[r²SCAN] Au4Ag4Ba3 [Immm, no. 71]: formation enthalpy = -0.51 eV/atom
[r²SCAN] PtSnTe [Pca21]: average volume per atom = 23.4 A^3/atom
[r²SCAN] GaWTi2 [Fm-3m, no. 225]: crystallographic density Dx = 9.28 g/cm³, energy relative to the most stable decomposition products = 82 meV/atom, cohesion energy = 5.33 eV/atom, density of states at the Fermi level = 0.65 per eV per atom
[r²SCAN+rVV10] InTe2 [Pnnm, no. 58], (130) slab: electron work function = 5.19 eV